Formula  System  Theory  Remark  Result
gaseous RuCpEt⁺  doublet, cation of: (cyclopentadienyl)(ethyl)ruthenium  ωB97X-D3(BJ)  -  shortest distance from the central ruthenium atom to a ligand carbon atom 2.024 angstrom; center-to-ligand d_max(Ru–C) 2.289 angstrom; ∠C–Ru–Cp 127 degrees
gaseous Ru(C2H4)(CO)3⁺  doublet, cation of: tricarbonyl(ethylene)ruthenium  ωB97X-D3(BJ)  -  shortest distance from the central ruthenium atom to a ligand carbon atom 1.962 angstrom; center-to-ligand d_max(Ru–C) 2.330 angstrom; smallest angle subtended at ruthenium by two bonded carbon atoms 91 degrees; maximum bond angle θ(C-Ru-C) 179 degrees; smallest C-Ru-C2H4 angle 89 degrees; largest C-Ru-C2H4 angle 180 degrees
gaseous Ru(C2H4)(CO)4  -  PBE0-D3(BJ)  -  shortest Ru–C bond distance between the central atom and a ligand 1.930 angstrom; longest center-to-ligand Ru-C distance 2.217 angstrom; q(Ru) of the central atom, IAO 0.57 e; atoms-in-molecules (AIM) charge of the central Ru atom 0.75 e
gaseous Ru(PhEt)(C4H6)⁻  doublet, anion of: (butadiene)(ethylbenzene)ruthenium  ωB97X-D3(BJ)  the ion is at best metastable  shortest distance from the central ruthenium atom to a ligand carbon atom 2.098 angstrom; center-to-ligand d_max(Ru–C) 2.622 angstrom; C4H6-Ru-PhEt angle 175 degrees
gaseous RuCpH(CO)⁺  doublet, cation of: carbonyl(cyclopentadienyl)hydridoruthenium  ωB97X-D3(BJ)  -  shortest distance from the central ruthenium atom to a ligand carbon atom 1.928 angstrom; center-to-ligand d_max(Ru–C) 2.286 angstrom; Ru–H distance (center to ligand) 1.578 angstrom; ∠C–Ru–Cp 129 degrees; ∠C–Ru–H 77 degrees; Cp(centroid)–Ru–H angle 110 degrees
gaseous RuCpEt(CO)2⁻  doublet, anion of: dicarbonyl(cyclopentadienyl)(ethyl)ruthenium  ωB97X-D3(BJ)  -  shortest distance from the central ruthenium atom to a ligand carbon atom 1.804 angstrom; center-to-ligand d_max(Ru–C) 2.400 angstrom; smallest angle subtended at ruthenium by two bonded carbon atoms 86 degrees; maximum bond angle θ(C-Ru-C) 92 degrees; min ∠(C–Ru–Cp) 121 degrees; widest angle at ruthenium between carbon and a cyclopentadienyl ring centroid 132 degrees